formula, theory, shortest nearest-neighbor distance across the interface [angstrom], interfacial dipole shift [eV]
P63/mmc Ti3Al(10-10) on Fm-3m CaO(100), r²SCAN+rVV10, 1.96, 2.59